DFT results

According to transition-state theory on CCSD(T)//PBE0-D3(BJ), the gas-phase reaction MoHBr4 → MoBr3 + HBr (remark: not checked against measurements; the program warned about an electronic state; the products need a change of spin) has a log10 of the first-order rate coefficient at the high-pressure limit, in s⁻¹, at 200 °C of 1.1, a log10 of the first-order rate coefficient at the high-pressure limit, in s⁻¹, at 300 °C of 3.4 and a log10 of the first-order rate coefficient at the high-pressure limit, in s⁻¹, at 400 °C of 5.0.
According to scalar-relativistic Hartree-Fock, a single gas-phase pair of neutral Fe and Hf atoms (lowest-energy spin-unrestricted solution found) (remark: unlike r2SCAN's) has an excess of α over β electrons at an interatomic distance of 1.8 Å of 2.
At the B2GP-PLYP-D3(BJ)//ωB97X-D3(BJ) level, the gas-phase dissociative electron attachment e⁻ + Si(NSi2H6) → Si + NSi2H6⁻ (remark: not checked against measurements) shows a thermochemical threshold at 0 K of 1.64 eV.
According to r2SCAN+rVV10, a top Hf atom (originally bonded to 4 O and 3 Cl) carrying 4 NMe2 (the surface has 4 Cl fewer) on chlorinated monoclinic HfO2(-111), with 9.2 Cl per nm² (1.31 nm² cell) (remark: a state may be metastable; includes the strain of a crowded layer) has an atomic charge of Hf from Bader analysis of 2.40 e, a total net charge on the ligands (Bader) of -2.32 e, an outward relaxation of the Hf atom of 4.62 Å and a no. of Hf-surface bonds left of 0.0.
According to HSE06 on r2SCAN geometries, a metal with a share of the trapped electrons at interstitial H (charge -1; with two electrons trapped on metals) in amorphous Ga-Zn oxide (Ga:Zn = 1:1) (remark: such values missed their lab check; a learned potential made the glass; some sites may ionize in a larger cell; most sites include a lasting rearrangement of the glass; most sites are probably less stable than at charge +1) has a largest magnitude of the ⁷¹Ga quadrupole coupling constant C_Q over 6 sites where the metal is Ga of 40.2 MHz and a ⁷¹Ga NMR C_Q magnitude spread (1σ, 6 sites where that atom is Ga) of 7.2 MHz.
At the ωB97X-D3(BJ) level, gaseous ZnEt(SMe)⁺ (doublet, cation of: ethyl(methanethiolato)zinc) shows a zero point energy (ZPE) of 2.808 eV.
At the rev-vdW-DF2 level, the reaction Ir(MeCp)(cod)* → Ir(cod)* + (MeCp)* on Ir(111) (cod: 1,5-cyclooctadiene) (remark: the saddle is mainly another motion than the bond's breaking) shows a breaking Ir-C bond distance at the TS of 2.15 Å, a ν_imag of the transition state (magnitude, slab frozen) of 45 cm^-1, a Bader charge on the adsorbate in the transition state (net) of 0.35 e and a zero-point energy correction to the forward activation energy of -0.04 eV.
According to B3LYP-D4/C-PCM with no outer waters, aqueous [MoO(OH)5]²⁻ (distorted octahedral, doublet) has a r(O–H) for the most positive H of 0.969 Å, a zero-point energy (ZPE) of 173.8 kJ mol⁻¹ and a Mo coordination number of 6.
According to rev-vdW-DF2 with HSE06 band edges, Ba on Ti's site in rutile TiO2 (P42/mnm) (with the pure elements as reservoirs) (remark: not converged with the cell's size; not checked against measurements) has a formation energy with the Fermi level at midgap of 6.32 eV and a favoured charge state with the Fermi energy at the middle of the band gap of -2 e.
According to r2SCAN on r2SCAN+rVV10 geometries, a C atom (bonded to H, 2 C and Ru, and to Si of the surface) of intact adsorbed RuCp2 on pristine (0001) facet of β-phase Si₃N₄ (θ = 0.67 nm⁻²) (remark: the surface is metastable, as it has a lower form; partly dissociated, with a bond stretched by over 18%) has a ground-state partial charge on C from Bader analysis of -0.59 e, a C Bader charge (core-hole state, incl. hole charge) of -1.25 e and a gain in QTAIM electron population of the adsorbate due to the core hole (exaggerates the charge transfer) of 0.37.
According to rev-vdW-DF2, S atom occupying the N lattice site of a freestanding h-BN single layer (remark: depends on the cell's size; a lower bound, as the guest's own compounds aren't counted; not checked against measurements) has a formation energy E_f of the neutral defect in the B-rich limit, relative to alpha-S of 2.23 eV and a formation energy E_f of the neutral defect in the N-rich limit, relative to alpha-S of 4.78 eV.
According to LAK, Ca₂In (#62) (DFT-r2SCAN optimised structure, b0 < a0 < c0) has a ρ₀λ product along a (constant mean free path approximation) of 35.6 ×10⁻¹⁶ Ω m², a ρ₀λ product along b (constant mean free path approximation) of 28.2 ×10⁻¹⁶ Ω m², a ρ₀λ product along c (constant mean free path approximation) of 59.8 ×10⁻¹⁶ Ω m² and a ρλ product (constant mean free path, from the direction-averaged conductivity) of 37.4 ×10⁻¹⁶ Ω m².
At the r2SCAN+rVV10//rev-vdW-DF2 level, the reaction Ni(iPr-dad)* → Ni(CH3CH(CH3)NCHCHNC(CH3)CH3)* + H* on Ni(111) (iPr-dad: 1,4-diisopropyl-1,4-diazabutadiene) (remark: this method puts whole depositions too far uphill) shows a reaction energy with each species adsorbed separately of -0.18 eV.
According to PBE0-D3(BJ)//ωB97X-D3(BJ), the gas-phase dissociative ionization e⁻ + tBuBr → CH3CBr(CH2)CH3⁺ (rearranged) + H + 2 e⁻ (parent molecule: tert-butyl bromide) has a thermochemical threshold at 0 K of 10.92 eV.
According to ωB97M-V//ωB97X-D3(BJ), the gas-phase dissociative electron attachment e⁻ + RhCp(CO)(PF3) → RhCp(CO)⁻ + PF3 (remark: not checked against measurements) has a thermochemical threshold at 0 K of 0.83 eV.
At the ωB97M-V//ωB97X-D3(BJ) level, the gas-phase dissociation SiMe2(SMe) → SiMe2 + SMe (remark: not checked against measurements) shows a ΔE_diss(0 K) of 2.56 eV.